LiSnBr3 in P-1, Se_Br defect (next to 1 Li), 1/18 substitution; r²SCAN; cell spin magnetic moment: 1 μB; highest spin magnetic moment among all atomic sites: 0.250 μB
Cu2ZnSnS4 in I-42m, Mn_Cu defect, 1/8 substitution; LDA (remark: doubtful: the moment doesn't fit the electron count, so bands are partly filled on this k-mesh); cell spin magnetic moment: 4.47 μB; highest spin magnetic moment among all atomic sites: 4.248 μB
Hf2N2Se in Immm, Bi_Se defect, 1/5 substitution; r²SCAN; cell spin magnetic moment: 1 μB; highest spin magnetic moment among all atomic sites: 0.359 μB
stannite-type Cu2CdSnTe4, Fe_Cu defect, doped with 12.5% iron; PBEsol (remark: doubtful: the moment doesn't fit the electron count, so bands are partly filled on this k-mesh); cell spin magnetic moment: 3.304 μB; highest spin magnetic moment among all atomic sites: 2.829 μB